Calculated properties

Task: estimate the DFT (LDA) result for Ba2N6BrCl (space group Pm, no. 6).
Answer: electron effective mass 0.93 m_e

Task: estimate the DFT-HSE06 result for In_{Pb} (next to 4 S and 2 Se) in SnPbSSe (space group P2/m, no. 10) (1 in 8) (remark: doubtful: the cells may differ in a second way, such as a distortion that only some of them made, so their differences needn't come from the stated change).
Answer: substitutional energy 0.35 eV

Q: What does r2SCAN+D3(BJ) give for P_{Se} (site 1 of 5) in Mo2Nb2S3Se5 (space group Cm, no. 8) (1 in 15)?
A: The unit-cell parameter a is 15.81 Å, the lattice parameter b is 3.335 Å, the lattice constant c is 11.54 Å, the mean dopant–neighbour distance over the 3 closest atoms is 2.417 Å and the relative change in mean atomic volume is -0.542 %.

Q: What does DFT-r2SCAN give for the (10-10) surface of NbV2 (space group P63/mmc) (8.7 Å film)?
A: The electron work function is 4.04 eV.

Q: What does DFT-r2SCAN give for Ba8Bi5Te (space group I-4)?
A: The unit-cell parameter a is 10.65 Å and the lattice constant c is 10.65 Å.

Task: estimate the rev-vdW-DF2 result for a (001)-oriented surface of lithium oxide (Li2O) (space group P42/mnm, no. 136) (13.8 Å film).
Answer: electron affinity (EA) 2.08 eV

Task: estimate the PET-MAD-S 1.6 (machine-learned potential) result for PdK2S2 (space group Cmc21, no. 36).
Answer: incompressibility 36 GPa

Task: estimate the DFT-HSE06 result for Zn2Rh2NbHf7 (space group Cm, no. 8) (close pair).
Answer: mean density of states in a window of roughly ±0.4 eV centred on EF 0.483 states/eV per atom

Q: What does PET-MAD-S 1.6 (machine-learned potential) give for ZnCuPtTa (space group F-43m, no. 216)?
A: The incompressibility is 175 GPa.

Q: What does r2SCAN+D3(BJ) give for Ti_{W} in strontium tungstate (SrWO4) (space group C2/c, no. 15) (1 in 4)?
A: The total magnetization of the cell is 2 μB and the max. atomic spin moment ms is 0.735 μB.

Task: estimate the optPBE-vdW result for Pd substituting for Ag in Ti2AgCu3 (space group P3m1) (1 in 9).
Answer: mean density of states in a window of roughly ±0.4 eV centred on EF 0.767 states/eV per atom

Task: estimate the DFT-r2SCAN result for Sn2CdMgPb2Se6 (space group C2, no. 5).
Answer: strong-absorption onset (α = 10 μm⁻¹) 1.509 eV, optical reflectance for 589 nm light 45.60 %, refractive index at 589 nm 4.753, extinction coefficient k at 589 nm 1.361, refractive index at 193 nm 1.395 and extinction coefficient k at 193 nm 1.695